Relaxed structures from a DFT study of SiH3CH3 adsorbed on Si-terminated Mo5Si3(110)

They can include metastable forms and reference structures, such as a clean host or a free molecule. Learned potentials proposed many of the starting structures, and made any amorphous part.

A slab (CH6Mo30Si25), relaxed in rev-vdW-DF2 with the first 21 atoms held:
62
Lattice="10.0396 0 0 -0.743 10.012 0 0 0 22.5" pbc="T T F"
Si 9.141 0.834 6
Si 7.344 2.503 6
Si 5.547 4.172 6
Si 3.75 5.84 6
Si 1.953 7.509 6
Si 0.156 9.178 6
Mo 6.842 0.161 7.01
Mo 1.4 1.508 7.01
Mo 3.248 3.498 7.01
Mo 7.846 4.845 7.01
Mo -0.346 6.835 7.01
Mo 4.251 8.183 7.01
Si 4.121 0.834 7.129
Si 0.527 4.172 7.129
Si 6.973 7.509 7.129
Mo 8.93 2.409 8.058
Mo 5.758 2.597 8.058
Mo 5.335 5.746 8.058
Mo 2.164 5.935 8.058
Mo 1.741 9.083 8.058
Mo 8.61 9.272 8.058
Si 0.775 0.827 9.377
Si 7.46 0.819 9.397
Mo 3.236 1.654 9.415
Mo 1.407 3.349 9.425
Si 3.868 4.176 9.374
Si 7.226 4.168 9.374
Mo -0.353 4.995 9.426
Mo 7.858 6.69 9.415
Si 0.279 7.516 9.378
Si 3.633 7.525 9.398
Mo 5.012 0.016 9.46
Mo 6.08 8.327 9.458
Mo 8.932 2.411 10.715
Mo 5.756 2.579 10.729
Mo 5.335 5.767 10.731
Mo 2.163 5.932 10.715
Mo 1.783 9.07 10.744
Mo 8.568 9.287 10.745
Mo 1.428 1.512 11.719
Mo 3.238 3.459 11.715
Mo 7.858 4.887 11.715
Mo -0.375 6.831 11.719
Si 4.094 0.847 11.803
Si 0.529 4.171 11.829
Si 6.996 7.498 11.798
Mo 6.85 0.221 11.935
Mo 4.244 8.125 11.94
Si 5.548 4.171 12.729
Si 0.157 9.178 12.731
Si 9.206 0.872 12.801
Si 7.407 2.595 12.766
Si 3.695 5.751 12.773
Si 1.887 7.467 12.795
H 6.539 0.714 13.629
H 4.491 7.746 13.675
Si 5.174 9.216 14.116
H 7.187 7.894 14.82
H 4.098 9.881 14.923
C 6.412 8.487 15.328
H 6.908 9.302 15.879
H 5.899 7.844 16.06

A slab (CH6Mo30Si25), relaxed in rev-vdW-DF2 with the first 21 atoms held:
62
Lattice="10.0396 0 0 -0.743 10.012 0 0 0 22.5" pbc="T T F"
Si 9.141 0.834 6
Si 7.344 2.503 6
Si 5.547 4.172 6
Si 3.75 5.84 6
Si 1.953 7.509 6
Si 0.156 9.178 6
Mo 6.842 0.161 7.01
Mo 1.4 1.508 7.01
Mo 3.248 3.498 7.01
Mo 7.846 4.845 7.01
Mo -0.346 6.835 7.01
Mo 4.251 8.183 7.01
Si 4.121 0.834 7.129
Si 0.527 4.172 7.129
Si 6.973 7.509 7.129
Mo 8.93 2.409 8.058
Mo 5.758 2.597 8.058
Mo 5.335 5.746 8.058
Mo 2.164 5.935 8.058
Mo 1.741 9.083 8.058
Mo 8.61 9.272 8.058
Mo 5.007 0.018 9.425
Si 0.768 0.834 9.378
Si 7.475 0.835 9.377
Mo 3.235 1.651 9.426
Mo 1.409 3.35 9.415
Si 3.877 4.167 9.374
Si 7.235 4.181 9.397
Si 0.264 7.501 9.397
Si 3.621 7.514 9.374
Mo 6.09 8.332 9.415
Mo -0.355 5.001 9.459
Mo 7.854 6.681 9.46
Mo 8.911 2.449 10.745
Mo 5.757 2.595 10.715
Mo 5.354 5.75 10.729
Mo 2.144 5.934 10.731
Mo 1.744 9.085 10.715
Mo 8.626 9.232 10.744
Mo 6.84 0.133 11.719
Mo 1.403 1.537 11.719
Mo 3.207 3.483 11.715
Mo 4.29 8.196 11.715
Si 4.122 0.833 11.829
Si 0.54 4.15 11.799
Si 6.958 7.535 11.802
Mo 7.786 4.834 11.936
Mo -0.289 6.848 11.939
Si 9.141 0.834 12.731
Si 3.75 5.839 12.729
Si 7.311 2.436 12.801
Si 5.459 4.103 12.766
Si 2.038 7.571 12.773
Si 0.193 9.246 12.795
H 7.274 5.107 13.631
H 0.111 6.628 13.674
Si 8.73 5.845 14.116
H 0.137 3.923 14.829
H 7.987 6.872 14.918
C 9.545 4.669 15.335
H 8.767 4.134 15.902
H 0.127 5.229 16.051

A slab (CH6Mo30Si25), relaxed in rev-vdW-DF2 with the first 21 atoms held:
62
Lattice="10.0396 0 0 -0.743 10.012 0 0 0 22.5" pbc="T T F"
Si 9.141 0.834 6
Si 7.344 2.503 6
Si 5.547 4.172 6
Si 3.75 5.84 6
Si 1.953 7.509 6
Si 0.156 9.178 6
Mo 6.842 0.161 7.01
Mo 1.4 1.508 7.01
Mo 3.248 3.498 7.01
Mo 7.846 4.845 7.01
Mo -0.346 6.835 7.01
Mo 4.251 8.183 7.01
Si 4.121 0.834 7.129
Si 0.527 4.172 7.129
Si 6.973 7.509 7.129
Mo 8.93 2.409 8.058
Mo 5.758 2.597 8.058
Mo 5.335 5.746 8.058
Mo 2.164 5.935 8.058
Mo 1.741 9.083 8.058
Mo 8.61 9.272 8.058
Mo 5.004 0.012 9.413
Si 7.472 0.831 9.378
Si 0.792 0.853 9.423
Mo 3.24 1.659 9.44
Mo 1.415 3.353 9.443
Si 3.875 4.174 9.384
Si 7.214 4.18 9.379
Mo -0.358 4.993 9.412
Mo 7.856 6.696 9.427
Si 0.277 7.514 9.378
Si 3.634 7.504 9.378
Mo 6.095 8.329 9.427
Mo 8.959 2.423 10.713
Mo 5.739 2.577 10.732
Mo 5.341 5.753 10.727
Mo 2.144 5.915 10.73
Mo 1.75 9.118 10.717
Mo 8.614 9.276 10.749
Mo 6.822 0.156 11.729
Mo 7.844 4.854 11.733
Mo -0.349 6.817 11.726
Mo 4.26 8.184 11.733
Si 4.16 0.787 11.798
Mo 3.265 3.518 11.77
Si 0.473 4.21 11.798
Si 6.97 7.506 11.828
Mo 1.377 1.487 12.004
Si 9.075 0.865 12.743
Si 7.35 2.526 12.738
Si 1.975 7.517 12.737
Si 5.546 4.17 12.772
Si 3.747 5.84 12.772
Si 0.19 9.114 12.754
H 2.32 2.535 13.134
Si 1.193 1.404 14.651
H 3.264 0.062 15.109
H 0.708 2.754 15.104
H 3.601 1.81 15.183
H 0.214 0.437 15.278
C 2.869 1.032 15.446
H 2.76 0.999 16.54
